Simulation summary

compound, symmetry, system, functional, result
AlB2-type chromium diboride, P6/mmm, "+2% biaxial strain in (0001), no Poisson relaxation", PBEsol+DMFT, maximum dynamically screened moment of a d shell in the paramagnetic state 0.908 Bohr magnetons; maximum equal-time d-shell moment 2.078 Bohr magnetons; mass enhancement factor 2.082
hexagonal Ni2SnSb, P-6m2, "+2.25% biaxial strain in (11-20), no Poisson relaxation", PBEsol+DMFT, maximum dynamically screened moment of a d shell in the paramagnetic state 0.052 Bohr magnetons; maximum equal-time d-shell moment 0.971 Bohr magnetons; mass enhancement factor 1.266
cubic Ni3AuN, Pm-3m, -, PBEsol+DMFT, maximum dynamically screened moment of a d shell in the paramagnetic state 0.279 Bohr magnetons; maximum equal-time d-shell moment 1.068 Bohr magnetons; mass enhancement factor 1.848
hexagonal Fe3Sn, P63/mmc, "+1% biaxial strain in (10-10), no Poisson relaxation", PBEsol+DMFT, maximum dynamically screened moment of a d shell in the paramagnetic state 1.746 Bohr magnetons; maximum equal-time d-shell moment 2.301 Bohr magnetons; mass enhancement factor 4.546
Li2NbVS4, P-6m2, -, PBEsol+DMFT, maximum dynamically screened moment of a d shell in the paramagnetic state 0.163 Bohr magnetons; maximum equal-time d-shell moment 1.836 Bohr magnetons
FeCoPd2, P3m1, -, PBEsol+DMFT, maximum dynamically screened moment of a d shell in the paramagnetic state 2.487 Bohr magnetons; maximum equal-time d-shell moment 2.759 Bohr magnetons
cubic VPb, P213, -, PBEsol+DMFT, maximum dynamically screened moment of a d shell in the paramagnetic state 1.313 Bohr magnetons; maximum equal-time d-shell moment 2.444 Bohr magnetons; mass enhancement factor 2.384
tetragonal La2Ni3ZnSb4, P-4m2, -1% [110] uniaxial strain, PBEsol+DMFT, maximum dynamically screened moment of a d shell in the paramagnetic state 0.046 Bohr magnetons; maximum equal-time d-shell moment 0.930 Bohr magnetons; mass enhancement factor 1.129